[r2SCAN meta-GGA] cubic K2SiF6 (space group Fm-3m), (110) surface, 8.6 Å film: surface energy = 0.23 J/m2
[DFT (PBE)] zircon-type hafnium silicate, (110) surface plane, film thickness 7.0 Å (remark: doubtful: it includes the strain energy of another functional's geometry): surface energy = 1.18 J/m2
[r²SCAN+D3(BJ)] ordered CdSe0.25Te0.75 (space group Cm), (010) surface plane, film thickness 4.6 Å (remark: doubtful: it includes the strain energy of another functional's geometry): surface energy = 0.31 J/m2
[DFT (PBEsol)] SrSi2 (space group P4132), (001) surface, 6.5 Å film: surface energy = 0.95 J/m2
[DFT (PBE)] pyrite-type palladium diantimonide, (001) surface plane, film thickness 9.7 Å (remark: doubtful: it includes the strain energy of another functional's geometry): surface energy = 0.54 J/m2
[SevenNet-0+D3(BJ) (machine-learned potential)] LiBGeO4 (space group I-4), (100) surface plane, film thickness 6.8 Å: surface energy = 1.35 J/m2
[PET-OMat-S (machine-learned potential)] wurtzite aluminum nitride, (10-10) surface plane, film thickness 8.0 Å: surface energy = 2.14 J/m2
[DFT (PBE)] B2 WTa, (110) surface plane, film thickness 9.2 Å: surface energy = 2.86 J/m2
[DFT-LDA] beryllium iron cobalt silicide BeFeCoSi (space group F-43m), (110) surface plane, film thickness 5.6 Å (remark: doubtful: it includes the strain energy of another functional's geometry): surface energy = 3.07 J/m2
[DFT (PBE)] Co2LaGeSi (space group I4mm), (100) surface plane, film thickness 6.0 Å: surface energy = 1.57 J/m2
[DFT (PBEsol)] SnSiO4 (space group Cmmm), (010) surface, 6.4 Å film: surface energy = 1.06 J/m2
[DFT (PBEsol)] hcp palladium, (0001) surface plane, film thickness 13.7 Å: surface energy = 1.57 J/m2; vs measured: Pd (fcc, Fm-3m): mean surface energy 2.1 J/m²